Calculated properties

Q: What does HSE06 hybrid DFT give for the (110) surface of Co2GaGe (Fm-3m) (4.0 Å film)?
A: The calculated band gap is 0.00 eV.

Task: estimate the DFT (PBEsol) result for the BiRhCa(100) surface (Pnma) (t_film = 3.6 Å).
Answer: calculated band gap 0.15 eV

Q: What does r2SCAN meta-GGA give for Mn2Fe4PdPtCo4 (C2/m)?
A: The calculated band gap is 0.00 eV.

Q: What does DFT-LDA give for the (001) surface of CoNi2 (Immm) (14.7 Å film)?
A: The calculated band gap is 0.00 eV.

Q: What does HISS+SOC give for the HfIn₂O₅(001) surface (Cmcm) (t_film = 10.7 Å)?
A: The calculated band gap is 4.43 eV.

Q: What does vdW-DF-cx give for a (100) film of La3Pd (about 7 Å thick)?
A: The calculated band gap is 0.00 eV.

Q: What does MS-PBEl give for Au₄Nb (I4/m)?
A: The calculated band gap is 0.00 eV.

Task: estimate the HSE06 hybrid DFT result for the Bi₃Ba(111) surface (Pm3̄m) (t_film = 5.8 Å).
Answer: calculated band gap 0.00 eV